formula; symmetry; theory; compression modulus [GPa]; expt.
WCo2Ni2Si7; R3m; PET-OMat-S (machine-learned potential); 158; -
β-AlH₃; -; DFT-PBE; 34; AlH3 (R-3c): bulk modulus = 40 GPa